{"formula": "LaY2ScS4", "sg": "P2/m", "xc": "DFT-r2SCAN", "volume per atom [Å³ per atom]": 21}
{"formula": "Ir2La5Rh", "sg": "Cmcm", "xc": "DFT-r2SCAN", "volume per atom [Å³ per atom]": 34}
{"formula": "B2Mg2NbRh5", "sg": "P4/mbm", "xc": "DFT-r2SCAN", "volume per atom [Å³ per atom]": 13}
{"formula": "Co5Ni6Pt", "sg": "Cmmm", "xc": "DFT-r2SCAN", "volume per atom [Å³ per atom]": 11}
{"formula": "ordered Hf0.75Zr0.25Al2", "sg": "P3m1", "xc": "DFT-r2SCAN", "volume per atom [Å³ per atom]": 17}
{"formula": "AgIn3La6", "sg": "P2_1/m", "xc": "DFT-r2SCAN", "volume per atom [Å³ per atom]": 31}
{"formula": "Ag2Mg6Sr", "sg": "P4/mmm", "xc": "DFT-r2SCAN", "volume per atom [Å³ per atom]": 24}
{"formula": "Ag2AlZr", "sg": "P4mm", "xc": "DFT-r2SCAN", "volume per atom [Å³ per atom]": 18}
{"formula": "AuGaMg6", "sg": "I4/mmm", "xc": "DFT-r2SCAN", "volume per atom [Å³ per atom]": 20}
{"formula": "Ni13Rh2", "sg": "P-1", "xc": "DFT-r2SCAN", "volume per atom [Å³ per atom]": 11}
{"formula": "Cs2MnI2Cl2", "sg": "C2/m", "xc": "r2SCAN+U+rVV10", "volume per atom [Å³ per atom]": 38}
{"formula": "Y4ZrPd15", "sg": "P4/mmm", "xc": "DFT-r2SCAN", "volume per atom [Å³ per atom]": 17}